Computed values

The etch step (*Si)(*SiH)SiF2 + HF(g) + H2O(g) → (*Si)SiF3 + *SiH2 + H2O(g) (HF breaking the Si-Si chain bond, with H2O as the proton's relay; once the site has reacted with 1 HF) on hydrogen-terminated silicon (110) with one Si-H bond per top-layer atom (periodic slab with a lateral area of 1.25 nm²) was studied in r²SCAN+rVV10 (remark: its k-points omit Γ, so the gap may be too wide), where its highest occupied orbital energy of the initial slab on the absolute vacuum scale equals -5.50 eV, its slab LUMO energy vs. vacuum before the reaction step equals -3.45 eV and its highest occupied eigenvalue of the reacted slab, referenced to the vacuum level, with no gas-phase products present equals -5.65 eV.

The reaction O-H* + SiH3(NiPr2) → O-SiH2(NiPr2)* + H2 (first ligand exchange) on a-SiO2 (4.1 OH/nm²) (periodic cell with a 1.45 nm² cross section) was studied in r²SCAN+rVV10 (remark: one patch of a glass that a learned potential made), where its top of the slab's occupied states referenced to vacuum before the step equals -8.14 eV, its energy of the slab's lowest unoccupied state relative to the vacuum level before reaction equals -1.94 eV and its change in outward dipole moment per cell from the initial surface to the transition state equals 0.26 e Å.